Simulation summary

rhombohedral Li3BiS3 (R3c, rhombohedral), Pb-on-Bi substitution, 12.5% Pb-doped by HSEsol (remark: doubtful) => net spin moment of the cell 1 μB